Calculated properties

Within PBEsol, the band of the Al-O stretch of OH bonded to Al (mixed with the bend of OH bonded to Al; motion of the slab's own bonds; 4 modes per cell) at the reacting site before the step O-H* + HfCl4 → O-HfCl3* + HCl on AlN(10-10) surface with each top-layer Al capped by one OH and each top-layer N by one H (0.9 nm² cell) (remark: not checked against measurements; rough, from few k-points) is found to have an IR intensity per cell summed over both in-plane directions of 240 km/mol. The band of the bend of OH bonded to Hf and Si (one mode per cell) at the reacting site after the step Hf-O-H* + ZnEt2 → Hf-O-ZnEt* + C2H6 (earlier: HfCl4 binds at O-H and loses Cl as HCl, then H2O replaces the grafted group's Cl with OH, releasing HCl (three times)) on α-cristobalite SiO2(101) with 4.9 single silanols per nm² (1.6 nm² cell) was studied in r2SCAN+rVV10 (remark: not checked against measurements; the product may have lower forms), where its infrared intensity I⊥ (per cell, field perpendicular to the surface plane) equals 0.0 km/mol. The band of the symmetric N-H stretch of weakly hydrogen-bonded NH2 bonded to Si (one mode per cell) at the reacting site after the step N-H* + Hf(NEtMe)4 → N-Hf(NEtMe)3* + HNEtMe on β-Si3N4(0001) with NH2 and NH coverages of 6.0 and 6.0 nm⁻² (1.5 nm² cell) was studied in r2SCAN+rVV10 (remark: not checked against measurements; the product may have lower forms), where its infrared intensity I⊥ (per cell, field perpendicular to the surface plane) equals 7.6 km/mol. Within r2SCAN+rVV10, the band of the In-O stretch of OH bonded to Ga and In (mixed with the Ga-O stretch of OH bonded to Ga and In; one mode per cell) at the reacting site after the step O-H* + AlMe3 → O-AlMe2* + CH4 on amorphous InGaZnO4 with a surface OH density of 6.9 nm⁻² (1.2 nm² cell) (remark: not checked against measurements; one small patch, and a learned potential made the glass; the product may have lower forms; less sure, as it couples to atoms that were held) is found to have an infrared intensity I⊥ (per cell, field perpendicular to the surface plane) of 1.6 km/mol. Within rev-vdW-DF2, the band of the C-C stretch of CH2 bonded to C and Si (mixed with the rock of CH3 bonded to C; wag of CH2 bonded to C and Si; the higher in wavenumber of 2 such; one mode per cell) at the reacting site after the step Si-H* + Si(nPr)Cl3 → Si-Si(nPr)Cl2* + HCl on H/Si(100)-(2×1) at 1 ML coverage (one H on each dimerized Si) (1.2 nm² cell) (remark: not checked against measurements; the product may have lower forms) is found to have an infrared intensity I⊥ (per cell, field perpendicular to the surface plane) of 0.0 km/mol. Within r2SCAN+rVV10, the band of the rock of CH3 bonded to N (the 2nd highest in wavenumber of 4 such; one mode per cell) at the reacting site before the step NMe2* → NMe* + CH3* (earlier: NMe2 is adsorbed alone) on bare (110)-oriented Mo (1.1 nm² cell) (remark: not checked against measurements) is found to have an infrared intensity I⊥ (per cell, field perpendicular to the surface plane) of 0.0 km/mol. Within r2SCAN+rVV10, the band of the bend of OH bonded to two Al (2 modes per cell) at the reacting site before the step O-H* + O-Hf(OH)3* → (O)2Hf(OH)2* + H2O (earlier: HfCl4 binds at O-H and loses Cl as HCl, then H2O replaces the grafted group's Cl with OH, releasing HCl (three times)) on OH-terminated α-Al2O3(0001) with 15.3 bridging OH nm⁻² (1.4 nm² cell) (remark: not checked against measurements) is found to have an infrared intensity I⊥ (per cell, field perpendicular to the surface plane) of 24 km/mol. The band of the antisymmetric Hf-O stretch of OH bonded to two Hf (mixed with the bend of OH bonded to two Hf; symmetric Hf-O stretch of OH bonded to two Hf; 3 modes per cell) at the reacting site before the step O-H* + MoO2Cl2 → O-MoO2Cl* + HCl on hydroxylated (001) surface of monoclinic HfO2 with 7.6 bridging OH groups per nm² (1.1 nm² cell) was studied in rev-vdW-DF2 (remark: not checked against measurements; less sure, as it couples to atoms that were held), where its infrared intensity I⊥ (per cell, field perpendicular to the surface plane) equals 16 km/mol. Within PBEsol, the band of the Ge-S stretch of SH bonded to Ge (one mode per cell) at the reacting site after the step S-H* + MoO2Cl2 → S-MoO2Cl* + HCl on SH/H-terminated Ge(100)-(2×1) (one of each per dimer, all SH on the same side of the dimer row) (1.3 nm² cell) (remark: not checked against measurements; the product may have lower forms) is found to have an infrared intensity I⊥ (per cell, field perpendicular to the surface plane) of 4.0 km/mol. The band of the Ir-Si stretch of Si bonded to three C and Ir (mixed with the skeletal bend at Si bonded to three C and Ir; one mode per cell) at the reacting site before the step SiMe3* → SiMe2* + Me* (earlier: SiMe3(NMe2) dissociates at its bond to NMe2) on bare (111)-oriented Ir (1.0 nm² cell) was studied in PBEsol (remark: not checked against measurements), where its infrared intensity I⊥ (per cell, field perpendicular to the surface plane) equals 7.1 km/mol. The band of the in-plane vibration of H bonded to three Ru (the higher in wavenumber of 2 such; one mode per cell) at the reacting site before the step C5H5* + H* → CpH (earlier: CpH dissociates at a bond to H) on bare (0001)-oriented Ru (1.0 nm² cell) was studied in rev-vdW-DF2 (remark: not checked against measurements), where its infrared intensity I⊥ (per cell, field perpendicular to the surface plane) equals 0.2 km/mol. Within r2SCAN+rVV10, the band of the antisymmetric deformation of CH3 bonded to C (mixed with the umbrella of CH3 bonded to C; the lower in wavenumber of 2 such; one mode per cell) at the reacting site before the step Et* + H* → C2H6 (earlier: C2H6 dissociates at a bond to H) on bare (111)-oriented Rh (1.0 nm² cell) (remark: not checked against measurements) is found to have an infrared intensity I⊥ (per cell, field perpendicular to the surface plane) of 0.4 km/mol. Within r2SCAN+rVV10, the band of the symmetric Mo-O stretch of O bonded to Mo (one mode per cell) at the reacting site after the step O-H* + MoO2Cl2 → O-MoO2Cl* + HCl on TiN(111) terminated by a full O layer in the next N positions, with H bound to one O in three (0.9 nm² cell) (remark: not checked against measurements; an idealized termination; the product may have lower forms) is found to have an infrared intensity I⊥ (per cell, field perpendicular to the surface plane) of 56 km/mol. The band of the skeletal bend at Mo bonded to Cl and three O (one mode per cell) at the reacting site after the step O-H* + MoO2Cl2 → O-MoO2Cl* + HCl on Si0.5Ge0.5(100) with every dimer's Si capped by OH and its Ge by H, the OH groups on alternate sides of the row (1.2 nm² cell) was studied in PBEsol (remark: not checked against measurements; one random arrangement of the alloy; the product may have lower forms), where its infrared intensity I⊥ (per cell, field perpendicular to the surface plane) equals 0.1 km/mol.